Simulation summary

DFT (r2SCAN) predicts that RbAlF4 (Pmmn) has a dE_g/dP of 124 meV/GPa, a theoretical hydrostatic deformation potential of the gap (dE_g/dlnV) of -6.24 eV, a theoretical direct band gap deformation potential ∂E_g,dir/∂ln V of -6.76 eV and a bulk modulus (K) of 50.1 GPa.
r2SCAN+U predicts that V6BaO11 (Cmcm) has a dE_g/dP of -13.3 meV/GPa, a theoretical hydrostatic deformation potential of the gap (dE_g/dlnV) of 2.49 eV, a theoretical direct band gap deformation potential ∂E_g,dir/∂ln V of 2.49 eV, a normalized volume derivative of the magnetic moment, (V/M)(dM/dV) of 0.18 and a bulk modulus (K) of 187 GPa.
DFT (r2SCAN) gives GaNi2SeS2 (P1) a dE_g/dP of -22.3 meV/GPa, a theoretical hydrostatic deformation potential of the gap (dE_g/dlnV) of 1.59 eV, a theoretical direct band gap deformation potential ∂E_g,dir/∂ln V of 0.83 eV, a normalized volume derivative of the magnetic moment, (V/M)(dM/dV) of 0.99 and a bulk modulus (K) of 71.3 GPa.
DFT (r2SCAN) gives calcium ruthenium trioxide (Cmcm) a dE_g/dP of -1.0 meV/GPa, a theoretical hydrostatic deformation potential of the gap (dE_g/dlnV) of 0.17 eV, a theoretical direct band gap deformation potential ∂E_g,dir/∂ln V of 0.04 eV, a normalized volume derivative of the magnetic moment, (V/M)(dM/dV) of 0.50 and a bulk modulus (K) of 173 GPa.
DFT (r2SCAN) predicts that orthorhombic silver sulfate (Fddd) has a dE_g/dP of 7.0 meV/GPa, a theoretical hydrostatic deformation potential of the gap (dE_g/dlnV) of -0.45 eV, a theoretical direct band gap deformation potential ∂E_g,dir/∂ln V of -0.64 eV and a bulk modulus (K) of 64.4 GPa.
DFT (r2SCAN) gives Ta2Th2O9 (C2221) a dE_g/dP of -6.2 meV/GPa, a theoretical hydrostatic deformation potential of the gap (dE_g/dlnV) of 1.17 eV, a theoretical direct band gap deformation potential ∂E_g,dir/∂ln V of 1.17 eV and a bulk modulus (K) of 190 GPa.
DFT (r2SCAN) predicts that thallium thiocyanate (Pbcm) has a dE_g/dP of -231 meV/GPa, a theoretical hydrostatic deformation potential of the gap (dE_g/dlnV) of 4.65 eV, a theoretical direct band gap deformation potential ∂E_g,dir/∂ln V of 3.06 eV and a bulk modulus (K) of 20.1 GPa.
DFT (r2SCAN) predicts that GaCd2AgS4 (Pmn21) has a dE_g/dP of 40.8 meV/GPa, a theoretical hydrostatic deformation potential of the gap (dE_g/dlnV) of -2.56 eV, a theoretical direct band gap deformation potential ∂E_g,dir/∂ln V of -2.56 eV and a bulk modulus (K) of 62.8 GPa.
r2SCAN+rVV10 gives TiOS (P21/m) a dE_g/dP of -16.8 meV/GPa, a theoretical hydrostatic deformation potential of the gap (dE_g/dlnV) of 0.53 eV, a theoretical direct band gap deformation potential ∂E_g,dir/∂ln V of -0.07 eV and a bulk modulus (K) of 31.4 GPa.
DFT (r2SCAN) gives AuCuSe4 (P21/m) a dE_g/dP of -81.3 meV/GPa, a theoretical hydrostatic deformation potential of the gap (dE_g/dlnV) of 2.61 eV, a theoretical direct band gap deformation potential ∂E_g,dir/∂ln V of 1.10 eV and a bulk modulus (K) of 32.1 GPa.
DFT (r2SCAN) gives Fr2TeO2F4 (C2/m) a dE_g/dP of 32.8 meV/GPa, a theoretical hydrostatic deformation potential of the gap (dE_g/dlnV) of -0.70 eV, a theoretical direct band gap deformation potential ∂E_g,dir/∂ln V of -0.70 eV and a bulk modulus (K) of 21.2 GPa.
DFT (r2SCAN) predicts that TiLi2K4Ge4O13 (P4nc) has a dE_g/dP of 96.3 meV/GPa, a theoretical hydrostatic deformation potential of the gap (dE_g/dlnV) of -4.87 eV, a theoretical direct band gap deformation potential ∂E_g,dir/∂ln V of -4.36 eV and a bulk modulus (K) of 50.6 GPa.